DFT results

1T-tin disulfide was studied in r2SCAN+rVV10, where its calculated excess of a free layer's least direct gap over its band gap equals 0.26 eV, its depth of a free layer's highest filled level below the vacuum's equals 7.11 eV, its step in the vacuum level across a free layer equals 0.00 eV, its calculated excess of a free layer's band gap over the crystal's equals 0.22 eV and its net moment of a free layer equals 0 μB per nm².
Within optB86b-vdW, PdNa₂S₂ (space group Cmc2₁) is found to have an energy of formation of -0.90 eV/atom.
Sc₇As₃ (space group P6₃mc) was studied in DFT (PBE), where its largest atomic moment equals 0.10 μB, its magnetisation equals 0.04 T, its size of the spin polarisation at Fermi level equals 20 % and its lead of parallel spins over the best other order equals 3 meV per magnetic atom.
Within r2SCAN+U, Al₆CrGeO₁₄H₃ (space group P1) is found to have an energy of formation of -2.68 eV/atom.
MnRbF₄ (space group P4/mbm) (transition: Curie) was studied in r2SCAN+U fit to orders, where its Curie-Weiss temperature by the fit to orders equals 231 K and its magnon bandwidth by the fit to orders equals 58 meV. Measurements on MnRbF4 (P21/c) find a Curie-Weiss temperature of -7 K (powder, magnetic susceptibility).
GaIn₄RhU (space group P4/mmm) was studied in DFT (r2SCAN), where its net moment equals 0.00 μB/atom.
Within DFT (r2SCAN), alpha-tin selenide is found to have a net moment of 0.00 μB/atom.
Within hybrid DFT (HSE06), Cu₂Y₂O₅ (space group Pna2₁) is found to have a calculated band gap of 3.61 eV.
Within r2SCAN+U, Co₂AgLiO₄ (space group P6₃/mmc) is found to have an electronic permittivity of 6.89, a lowest optical vibration at Γ of 27 cm⁻¹ and a highest vibration at Γ, with the longitudinal shift of 710 cm⁻¹.
Within DFT (r2SCAN), K₂P₄O₁₁ (space group C2) is found to have an electronic permittivity by r2SCAN of 2.11.
Within r2SCAN+U, VMnCuO₄ (space group Cmcm) is found to have an energy of formation of -1.93 eV/atom.
Within DFT (r2SCAN), RhBa₂H₅ (space group P4/nmm) is found to have a net moment of 0.00 μB/atom.